Computed values

Ce-substituted Pca2₁ HfO2, 12.5% of cation sites, lattice-matched to the polar phase's (111) plane under -2% biaxial strain, own minimum-energy orientation, cation disorder from a single Hf28Ce4O64 SQS by r2SCAN+rVV10 -> effective coordination number around Ce 6.8, mean bond distance of Ce to its bonded neighbours 2.256 Å, effective coordination number around Hf 6.8, mean bond distance of Hf to its bonded neighbours 2.122 Å, effective coordination number around O 3.4, mean bond distance of O to its bonded neighbours 2.133 Å